Computed values

At the r2SCAN+rVV10 level, WMo₂S₆ [P6̄m2] shows a calculated density of 5.62 g/cm3.
According to r2SCAN+rVV10 shifted to the HSE06 gap, Gd₆RuCl₁₀ [P1̄] has a n∞ of 2.55, a high-frequency relative permittivity of 6.52, a n at 589 nm of 2.14, a long-wavelength Δn of 0.353, a birefringence Δn at 589 nm of 1.042 and a direct absorption edge (α = 1 μm⁻¹) of 0.75 eV.
At the r²SCAN level, TlCaBiO4 [Imma] shows an EFG Vzz (Bi) of -9.90 ×10²¹ V/m², an EFG asymmetry parameter η at the Bi site of 0.38, a Bi quadrupolar coupling constant CQ (absolute value) of 101 MHz and a Bi NQR frequency ν_NQR (highest line) of 16.6 MHz.
At the r²SCAN level, BaAg6Au6 [Immm] shows a bare intraband plasma frequency ħω_p of 5.15 eV, a minimum unscreened ħω_p over polarizations of 4.90 eV, a −Re(ε)/Im(ε) at a wavelength of 633 nm of 1.3, an opaque-surface solar absorptance α_sol of 28 %, a light transmittance τv of a 10 nm layer of 42 % and a width of the photon-energy range with hyperbolic dispersion of 0.00 eV.
At the r²SCAN level, Fe₃Al₅ [P4/mmm] (remark: metallic, and in good metals electrons carry most of the heat) shows a Pugh's ductility index (B/G) of 1.18, a longitudinal acoustic velocity of 7.27 km/s, a vt of 4.58 km/s, a Debye-averaged speed of sound of 5.04 km/s, a TD of 647 K and a theoretical minimum κL of 1.7 W/mK.
At the r2SCAN+rVV10 level, C₆H₃Li₂N₃O₇ [P2₁] shows a bulk modulus B0 of 20 GPa.
At the r²SCAN level, DyZnIn [P6₃/mmc] shows a spectral reflectance R(λ) at 450 nm of 44 %, a spectral reflectance R(λ) at 550 nm of 42 %, a spectral reflectance R(λ) at 633 nm of 47 % and a spectral reflectance R(λ) at 650 nm of 50 %.
According to r²SCAN, Cu2MnGeTe2S2 [C2] has a hole effective mass at 14° from the c* axis of 1.0 m_0, a hole effective mass at 14° from the a axis of 1.2 m_0 and a m*h,b of 1.6 m_0.
According to r²SCAN, Gd3Ga5O12 [Ia-3d] has an EFG Vzz (Gd) of -9.22 ×10²¹ V/m², an EFG asymmetry parameter η at the Gd site of 0.68, a Gd quadrupolar coupling constant CQ (absolute value) of 283 MHz, a Gd NQR frequency ν_NQR (highest line) of 152 MHz, an EFG Vzz (O) of 6.22 ×10²¹ V/m² and an EFG asymmetry parameter η at the O site of 0.62.
According to r2SCAN+rVV10, CsRbAsP₂ [Fmmm] has an electron band mass of 0.56 m_0.
At the HSE level, Bi2ZnTiO6 [P4mm] shows a computed smallest direct band-gap energy Eg,dir of 3.39 eV, a computed SOC-corrected band gap of 2.25 eV and a computed direct gap Eg,dir with spin-orbit coupling included of 2.99 eV.
According to r²SCAN, Sc₈FeGa₃ [P6₃mc] has a net magnetic moment μ of 0.04 Bohr magnetons per atom.